[optB88-vdW] AgNbHf (P4/nmm): density of states N(E) averaged over approximately EF ± 0.2 eV = 0.835 states/eV per atom
[HISS] In4NAs3 (P3m1), external pressure of 6 GPa: density of states N(E) averaged over approximately EF ± 0.2 eV = 0.029 states/eV per atom
[WC] YMgLa2 (Fm-3m), on the lattice of CaMgLa2: density of states N(E) averaged over approximately EF ± 0.2 eV = 1.485 states/eV per atom, Fermi-surface average of vF = 2.825 10⁵ m/s
[rMS-RPBEl] Pb3Mg2 (R-3m), [0001]–[11-20] shear strain: +1.2%: density of states N(E) averaged over approximately EF ± 0.2 eV = 0.487 states/eV per atom
[hybrid DFT (HSE06)] RhZr2Mg (P4mm), ε = +1.5% along [110], all other strain components zero: density of states N(E) averaged over approximately EF ± 0.2 eV = 0.383 states/eV per atom, Fermi-surface average of vF = 4.872 10⁵ m/s, strain energy per atom = 2.500 meV per atom, uniaxial normal stress (compression negative) = 2.558 GPa
[WC] BiNi6V (P4/mmm), (001) in-plane biaxial strain of -3%: density of states N(E) averaged over approximately EF ± 0.2 eV = 0.786 states/eV per atom
[WC] Mo3IrPt2 (P4/mmm): density of states N(E) averaged over approximately EF ± 0.2 eV = 0.813 states/eV per atom
[r2SCAN+rVV10] AlRhCo2 (P4/mmm): density of states N(E) averaged over approximately EF ± 0.2 eV = 0.627 states/eV per atom, Fermi-surface average of vF = 3.492 10⁵ m/s, DOS spin polarization near EF = -62.24 %, largest atomic spin magnetic moment = 1.884 μB
[r2SCAN+SOC] Al2AgAu2Mg (P-3m1): density of states N(E) averaged over approximately EF ± 0.2 eV = 0.223 states/eV per atom
[WC] Zn5InGe (P4/mmm), on the lattice of Au5InGe (remark: doubtful): density of states N(E) averaged over approximately EF ± 0.2 eV = 0.255 states/eV per atom
[hybrid DFT (HSE06)] Zn5Mg (P-62m) (remark: doubtful): density of states N(E) averaged over approximately EF ± 0.2 eV = 0.255 states/eV per atom
[DFT (r2SCAN)] D022 VNi3 (I4/mmm) (remark: doubtful: the average over energy may be far from the value at the Fermi level itself, and can even change the other way): density of states N(E) averaged over approximately EF ± 0.2 eV = 0.616 states/eV per atom